Simulation summary

Task: estimate the DFT-HSE06 result for a neutral arsenic-on-aluminum antisite defect (next to 2 As and 2 P) in Al₄In₄P₃As₅ (Cm) (32-atom supercell, elemental reference states) (remark: doubtful: it includes the strain energy of another functional's geometry).
Answer: defect formation energy 2.77 eV

Task: estimate the HSE12 result for Cu₂PtRh(11-20) surface (R3m) (d_slab = 4.0 Å).
Answer: density of states within about 0.2 eV of the Fermi level 0.181 states/eV per atom

Q: What does HSE06+D3 give for a sheet of Sn2PtS6 (R-3) (2 layers)?
A: The mean distance to the nearest neighbour is 2.413 Å, the height between the outermost atoms is 8.694 Å and the mean spacing of the layers is 5.940 Å.

Task: estimate the DFT-PBEsol result for Sb substituting for S (next to 1 Cr and 2 In) in a sheet of InCrS3 (1 in 12) (remark: doubtful: the moment doesn't fit the electron count, so bands are partly filled on this k-mesh).
Answer: net spin moment of the cell 11.44 μB and largest spin moment on one atom 2.712 μB

Q: What does DFT-HSE06 give for Au₇GaCa₆ (R3) (near pair) (remark: doubtful: it includes the strain energy of another functional's geometry)?
A: The interaction energy of the pair (negative for attraction) is -0.395 eV.

Q: What does r2SCAN+rVV10 give for a sheet of MoVSe2Te2 (Pm) (3 layers)?
A: The net moment is 0.15 μB per atom.

Q: What does DFT-HSE06 give for a selenium-on-sulfur substitution (4-fold site) in SnNb₆S₈ (P-3) (1 of 24 replaced)?
A: The density of states within about 0.4 eV of the Fermi level is 0.135 states/eV per atom.

Q: What does DFT (LDA) give for Pd₃V (Pm-3m)?
A: The density of states within about 0.4 eV of the Fermi level is 1.031 states/eV per atom, the spin polarisation near the Fermi level is 68.67 % and the largest spin moment on one atom is 1.141 μB.

Task: estimate the DFT (LDA) result for HgCdBe₂Te₄ (I-4).
Answer: calculated widest gap near the Fermi level 1.158 eV and calculated gap between filled and empty levels 1.158 eV

Q: What does PBEsol+DMFT give for Co substituting for Zn in ilmenite-type ZnTiO3 (R-3) (1 in 8)?
A: The largest lasting moment of a d shell in the paramagnet is 2.838 μB and the largest instantaneous moment of a d shell is 2.871 μB.

Task: estimate the DFT-r2SCAN result for a cobalt-on-palladium substitution in PdBa₄P₂ (I-42d) (1 of 4 replaced) (remark: doubtful: the moment doesn't fit the electron count, so bands are partly filled on this k-mesh).
Answer: net spin moment of the cell 2.001 μB and largest spin moment on one atom 2.046 μB

Q: What does DFT-HSE06 give for BiY₂Te (R-3m)?
A: The density of states within about 0.4 eV of the Fermi level is 0.377 states/eV per atom.

Task: estimate the DFT-PBEsol result for a gallium-on-germanium substitution in natisite-type TiNa₂GeO₅ (1 of 4 replaced) (remark: doubtful: the moment doesn't fit the electron count, so bands are partly filled on this k-mesh).
Answer: calculated widest gap near the Fermi level 3.493 eV and calculated gap between filled and empty levels 0.000 eV

Q: What does r2SCAN-L give for Ag₂La₂O₅(1 0 0) surface (C2/m) (d_slab = 18.4 Å)?
A: The density of states within about 0.2 eV of the Fermi level is 0.285 states/eV per atom.

Task: estimate the DFT-HSE06 result for Al₆Ga₂Co(1 0 0) surface (Immm) (d_slab = 8.2 Å).
Answer: calculated band gap 0.00 eV

Task: estimate the DFT-PBEsol result for Pb3O4 (Pbam).
Answer: hole mass (harmonic mean over directions) 0.414 m_e and median energy of the optical transitions 5.030 eV

Task: estimate the DFT-PBEsol result for a thin film exposing the (110) face of NiK₂O₂ (slab thickness of about 11 Å).
Answer: largest spin moment on one atom 1.219 μB

Task: estimate the DFT-r2SCAN result for Ni₃TlO₆(1 0 0) surface (C2/m) (d_slab = 9.4 Å).
Answer: ionization potential 6.59 eV

Task: estimate the HSEsol result for a zirconium-on-hafnium substitution (13-fold site) in CuHf₃ (P4/mmm) (1 of 24 replaced).
Answer: density of states within about 0.4 eV of the Fermi level 0.678 states/eV per atom

Q: What does HSE12 give for a thin film exposing the (100) face of Ru₂TaGe (thickness ≈ 8 Å, indices referred to the ordered cell, Cu substituted for the outermost Ru)?
A: The work function is 4.26 eV.

Task: estimate the PET-OMat-S (machine-learned potential) result for the (001) surface of Zr2NiCu (P21/m) (17.8 Å film).
Answer: surface energy 1.80 J/m²

Q: What does r2SCAN+SOC give for Ga16P2GeAs11Sb2 (P1)?
A: The calculated widest gap near the Fermi level is 0.477 eV and the calculated gap between filled and empty levels is 0.000 eV.

Task: estimate the BLYP result for a zirconium-on-hafnium substitution in ZnCu₄Hf (F-43m) (1 of 4 replaced).
Answer: density of states within about 0.4 eV of the Fermi level 0.318 states/eV per atom

Q: What does DFT-HSE06 give for ZnAu₂Mn(1 1 0) surface (Fm-3m) (d_slab = 8.9 Å) (remark: doubtful: it includes the strain energy of another functional's geometry)?
A: The surface energy is 0.93 J/m².

Task: estimate the DFT (LDA) result for AlCu₄Y₅(1 1 0) surface (P4/mmm) (d_slab = 9.7 Å).
Answer: work function 3.54 eV

Task: estimate the DFT-PBEsol result for MnAgAl2 (P4/mmm).
Answer: energy of formation -0.18 eV per atom

Task: estimate the DFT-r2SCAN result for Sn₂Zn₂Eu(1 0 0) surface (P4/nmm) (d_slab = 6.8 Å).
Answer: spin polarisation near the Fermi level 50.99 % and largest spin moment on one atom 6.975 μB

Q: What does MACE-MPA-0 (machine-learned potential) give for Co₄MoNbTi₆ (I4/mmm)?
A: The energy of formation is -0.26 eV per atom.

Task: estimate the DFT-PBEsol result for Ga₂Au₂MgSr(10-10) surface (P-3m1) (d_slab = 7.7 Å).
Answer: work function 3.51 eV

Task: estimate the DFT-PBEsol result for an aluminum-on-silicon substitution (next to 1 Ir, 7 Nb and 1 Si) in IrNb₂Si₂ (C2/m) (1 of 12 replaced).
Answer: density of states within about 0.4 eV of the Fermi level 0.476 states/eV per atom

Q: What does DFT-r2SCAN give for Al₃Au₄ (I4/mmm)?
A: The energy of formation is -0.36 eV per atom.

Task: estimate the DFT-r2SCAN result for a neutral As vacancy in CsAgSiAs2 (C2/m) (30-atom cell).
Answer: mean outward shift of the defect site's first shell of neighbours -0.418 Å and largest shift of a host atom 1.038 Å